Simulation summary

formula	space group	case	method	remark	result
InAlTeO₆	P3̄1c	-	G₀W₀@r2SCAN	-	calculated E_g^QP (G₀W₀) 4.77 eV
Ra₃BaSrO(O₂)₄	P4/nmm	-	DFT-r2SCAN	-	volume 17.8 Å³ per atom
Ca₃YSc₈O₁₆	Pm	neutral missing oxygen atom, O-rich limit	DFT-r2SCAN	-	formation energy E_f 6.87 eV
Ca₄Tc₅O₂₀	I4₁/a	-	DFT-r2SCAN	-	density ρ 4.10 g/cm³; formation energy with respect to competing phases 20 meV per atom; E_coh 5.44 eV per atom; N(E_F) 0.23 per eV per atom
Zn2SnSiN4	Pmn21	-	DFT-HSE06	-	calculated bandgap energy 2.59 eV
BaLaPd₂	Pbcm	-	DFT-r2SCAN	-	elastic shear modulus 15 GPa; Young's modulus E 41 GPa
luzonite Ga₀.₇₅Al₀.₂₅As	P4̄3m	-	r2SCAN+rVV10	-	formation energy from the elements -0.48 eV per atom
CsZr6Te2	I4/mmm	-	DFT-PBEsol	-	elastic shear modulus 32 GPa; Young's modulus E 82 GPa
ZnGaSbTe	Pmn21	-	r2SCAN+rVV10	-	density ρ 5.63 g/cm³; formation energy with respect to competing phases 25 meV per atom; E_coh 2.85 eV per atom
RbClO₄	P2₁/m	(001) surface	r2SCAN+rVV10	about 0.4 eV more on a face of like energy	ionization potential (semilocal DFT) 7.42 eV; CBM depth below vacuum (semi-local functional) 0.81 eV
Cs₄Zn₃F₁₀	Cmce	-	r2SCAN+U, scaled to measurement	-	r²SCAN+U emission energy E_em of Mn²⁺ 2.02 eV
ZnAlMoO₄	R3m	-	DFT-r2SCAN	-	total magnetic moment per atom 0.00 μ_B/atom
Ag₂ZrO₃	C2/m	(131̄) surface	DFT-r2SCAN	-	specific surface energy 0.65 J m⁻²
ThFe₂Si	Cmcm	-	r2SCAN+rVV10	-	density ρ 8.97 g/cm³; formation energy with respect to competing phases 142 meV per atom; E_coh 5.49 eV per atom; N(E_F) 0.48 per eV per atom
α-NaOH	-	-	DFT-HSE06	-	calculated bandgap energy 4.92 eV
ThGe	P6₃/mmc	(101̄3) surface	DFT-r2SCAN	-	specific surface energy 1.33 J m⁻²
ordered InTe₀.₅S₀.₅	R3m	-	DFT-r2SCAN	-	formation energy from the elements -0.55 eV per atom
RbSnBi	P6₃mc	(213̄0) surface	RPBE	relaxed again to a volume 12% larger than its try's	RPBE adsorption energy of O 0.14 eV; adsorption energy of CO calculated with the RPBE functional -0.13 eV; ΔE(*O) − ΔE(*CO) (GGA-RPBE) 0.27 eV
KRu₁₁O₄₄(IO₃)	P1	-	DFT-HSE06	-	calculated E_g (with SOC) 1.17 eV
Ti₉C₈As₂	P3̄m1	-	DFT-PBEsol	-	volume 11.6 Å³ per atom
Cs₂Rb₂NaSnWO₃F₉	R3m	-	DFT-HSE06	-	calculated bandgap energy 5.17 eV
Ga2S3	Cmc21	-	r2SCAN+rVV10	-	total magnetic moment per atom 0.00 μ_B/atom
Sc₃Hf₂N₅	I4/mmm	-	r2SCAN+rVV10	-	total magnetic moment per atom 0.00 μ_B/atom
LiBaAl₃N₄	P4₂/m	-	DFT-r2SCAN	-	density ρ 4.30 g/cm³; E_coh 5.01 eV per atom